Computed values

r2SCAN gives CsRb2SiF7 (P4/mbm) a ∂Eg/∂p of 153 meV/GPa, a calculated derivative of the band gap with respect to ln V of -4.66 eV, a calculated V(∂Eg^dir/∂V) of -4.66 eV and a bulk modulus under hydrostatic loading of 30.5 GPa.

r2SCAN+rVV10 gives Ba4Bi2S (C2/m) an E_hull of 93 meV/atom, an E_coh of 3.89 eV/atom, a volumetric mass density of 5.88 g/cc and a formation energy E_f calculated with spin–orbit coupling (SOC) of -1.439 eV/atom.

r2SCAN+rVV10 gives NaCdIrCl6 (P-31c) an E_hull of 13 meV/atom, an E_coh of 3.28 eV/atom, a volumetric mass density of 4.26 g/cc and a formation energy E_f calculated with spin–orbit coupling (SOC) of -1.288 eV/atom.

r2SCAN gives Ge-fresnoite (Ba2TiGe2O8) (P4bm) a principal EFG component Vzz at the Ba site of -15.7 ×10²¹ V/m², a (Vxx − Vyy)/Vzz at the Ba site of 0.32, a size of the Ba NMR quadrupolar coupling CQ of 89.9 MHz, a highest-frequency Ba NQR line of 45.7 MHz, a principal EFG component Vzz at the Ti site of 0.99 ×10²¹ V/m² and a (Vxx − Vyy)/Vzz at the Ti site of 0.00.

r2SCAN gives Sr2PtZn6 (P-3m1) a principal EFG component Vzz at the Sr site of 1.15 ×10²¹ V/m², a (Vxx − Vyy)/Vzz at the Sr site of 0.00, a size of the Sr NMR quadrupolar coupling CQ of 8.50 MHz, a highest-frequency Sr NQR line of 1.42 MHz, a principal EFG component Vzz at the Zn site of -3.96 ×10²¹ V/m² and a (Vxx − Vyy)/Vzz at the Zn site of 0.61.

r2SCAN+rVV10 gives K3VTe2Se2 (Fmm2) a shortest V–Se bond length of 2.25 angstrom, a shortest V–Te bond length of 2.54 angstrom and a shortest K–Se bond length of 3.24 angstrom.

r2SCAN predicts that Sc4InSbN2 (P-6m2) has a volume per atom of 17 Å^3/atom.

r2SCAN predicts that Y2Co2Te (P63/mmc) has an interband imaginary permittivity ε″ at 0.5 eV of 28, an interband imaginary permittivity ε″ at 0.75 eV of 6.6, an interband imaginary permittivity ε″ at 1 eV of 9.6, an interband imaginary permittivity ε″ at 1.25 eV of 11, an interband imaginary permittivity ε″ at 1.5 eV of 16 and an interband imaginary permittivity ε″ at 2 eV of 15.